Computed values

According to r2SCAN+rVV10, an O atom (bonded to C, and to Zn of the surface) of intact adsorbed W(CO)6 on bare amorphous InGaZnO4 (coverage 0.86 per nm²) (remark: one small patch, and a learned potential made the glass; a bond of the surface opens) has a bond length O-C of 1.26 Å, a bond length O-Zn (to the surface) of 2.05 Å and a height above the adsorbate-free surface's top heavy atom of -0.1 Å.
According to r2SCAN+rVV10, an O atom (bonded to C and Ti; one of 4 alike) of gaseous tetramethoxotitanium (Ti(OMe)4) (isolated molecule) has a bond length O-C of 1.40 Å and a bond length O-Ti of 1.80 Å.
According to r2SCAN+rVV10, an O atom (in C8H12HfNO2; bonded to C and Hf; accepting an H bond from O; one of 2 alike) of the adsorbed product of the step O-Hf(C5H5)(NMe2)2* + HCOOH → O-Hf(C5H5)(NMe2)(O2CH)* + HNMe2 (earlier: HfCp(NMe2)3 binds at O-H and loses NMe2 as HNMe2) on α-cristobalite SiO2(101) surface with 4.9 single silanol groups per nm² (coverage 0.61 per nm²) (remark: the product may have lower forms) has a bond length O-C of 1.26 Å, a bond length O-Hf of 2.35 Å, a hydrogen-bond length from H to its acceptor (accepted from O) of 1.75 Å and a height above the adsorbate-free surface's top heavy atom of 1.5 Å.
At the r2SCAN+rVV10 level, an O atom (bonded to C, and to 2 Mo of the surface) of intact adsorbed hexafluoroacetylacetone (enol) on clean Mo(110) (coverage 0.89 per nm²) shows a bond length O-C of 1.41 Å, a shortest bond length O-Mo (to the surface) of 2.10 Å, a longest bond length O-Mo (to the surface) of 2.20 Å and a height above the adsorbate-free surface's top heavy atom of 1.7 Å.
At the r2SCAN+rVV10 level, an O atom (bonded to C, and to Hf of the surface) of intact adsorbed CF3COOH on amorphous HfO2 bearing 6.7 OH groups per square nanometer (coverage 0.84 per nm²) (remark: one small patch, and a learned potential made the glass; at best metastable, as a reacted form is lower; a bond of the surface opens) shows a bond length O-C of 1.31 Å, a bond length O-Hf (to the surface) of 2.18 Å and a height above the adsorbate-free surface's top heavy atom of -0.5 Å.
At the r2SCAN+rVV10 level, an O atom (in C5H11O2; bonded to C, and to Si of the surface) of reacted tBuCOOH (turned into C5H11O2 (with H from the slab, on Si)) on Si0.5Ge0.5(100)-(2×1), with one H on each dimer atom (coverage 0.82 per nm²) (remark: one random arrangement of the alloy; other products may be lower) shows a bond length O-C of 1.42 Å, a bond length O-Si (to the surface) of 1.65 Å and a height above the adsorbate-free surface's top heavy atom of 1.5 Å.
At the r2SCAN+rVV10 level, an O atom (bonded to C, and to Co of the surface) of intact adsorbed HCOOH on clean Co(0001) (coverage 1.19 per nm²) shows a bond length O-C of 1.23 Å, a bond length O-Co (to the surface) of 2.05 Å and a height above the adsorbate-free surface's top heavy atom of 2.2 Å.
According to r2SCAN+rVV10, an O atom (in C6MoO6; bonded to C; 5.1 Å above the adsorbate-free surface's top heavy atom) of reacted Mo(CO)6 (turned into C6H2MoNO6 (with NH2 from the slab, on Si)) on amorphous Si3N4 with 4.3 NH2 and 4.3 NH per nm² (coverage 0.86 per nm²) (remark: one small patch, and a learned potential made the glass; the surface is metastable, as it has a lower form; other products may be lower) has a bond length O-C of 1.15 Å.
According to r2SCAN+rVV10, an O atom (bonded to C, and to 3 Ru of the surface) of intact adsorbed acetone on clean Ru(0001) (coverage 0.99 per nm²) has a bond length O-C of 1.40 Å, a shortest bond length O-Ru (to the surface) of 2.13 Å, a longest bond length O-Ru (to the surface) of 2.20 Å and a height above the adsorbate-free surface's top heavy atom of 1.5 Å.
At the r2SCAN+rVV10 level, an O atom (bonded to C and Zn; one of 4 alike) of gaseous bis(acetylacetonato)zinc (Zn(acac)2) (isolated molecule) shows a bond length O-C of 1.27 Å and a bond length O-Zn of 1.93 Å.
At the r2SCAN+rVV10 level, an O atom (bonded to C and Si, and to Si of the surface) of intact adsorbed SiMe3(OMe) on bare Si(100) p(2×2) surface with tilted dimers (coverage 0.85 per nm²) (remark: at best metastable, as a reacted form is lower) shows a bond length O-C of 1.47 Å, a bond length O-Si of 1.76 Å, a bond length O-Si (to the surface) of 1.86 Å and a height above the adsorbate-free surface's top heavy atom of 1.3 Å.
According to RPBE at r2SCAN's lattice, a pair made of the F interstitial and the O interstitial (F_i–O_i) in 4H-CSi (4H polytype, charge +1, Cs symmetry) has a bond length O-C (at the defect) of 1.398 Å and a bond length F-C (at the defect) of 1.464 Å.